DFT results

Crystal	System	Theory	Remark	log10 per-bond rate (s⁻¹, equilibrated with 1 bar of gas, 400 °C)	log10 per-bond rate (s⁻¹, equilibrated with 1 bar of gas, 900 °C)
glassy Nb2O5	reaction Nb-O + CH3OH → Nb-OCH3 + H-O of one molecule with one Nb-O bond, at one 2.05 Å bond picked as typical, with the attacked Nb bonded to 7 O, and the leaving O to 2 Nb at an angle of 110° to the bond	transition-state theory on r2SCAN+rVV10	not checked against measurements; a learned potential made the glass; other bonds change too; the search is unsure in glasses with a metal; the attacked bond doesn't fully break; no tunnelling or back reaction	-2.8	-0.2